Simulation summary

Formula & Case & Theory & Energy of the slab's highest occupied state with respect to vacuum prior to reaction [eV] & pre-reaction slab LUMO (vs. vacuum) [eV] & Outward dipole moment of the cell at the transition state relative to the unreacted surface [e Å] \\
\hline
low-cristobalite SiO₂(101) carrying 4.9 single (Q³) SiOH groups per 100 Å² & reaction O-SiHCl2* + H2O2 → O-SiHCl(OOH)* + HCl (co-reactant's ligand exchange; following O-H* + SiHCl3 → O-SiHCl2* + HCl; the grafted Si is bonded to one O of the surface), A_cell = 1.63 nm² & r2SCAN+rVV10 & -8.08 & -1.37 & -0.54 \\